Computed values

According to DFT (PBEsol), Al1 Pt5 (space group No. 65) has a ΘD (elastic) of 286.2 K.
According to PET-MAD-S 1.6 (machine-learned potential), B4PAs2Sb (space group Cm) has a ΘD (elastic) of 645.7 K.